We ran r²SCAN on the (10-10) surface of Co1 Ga3 Ti2 (P6_3/mmc) (13.0 Å film) and found that its total magnetic moment per atom is 0.5 μB per atom.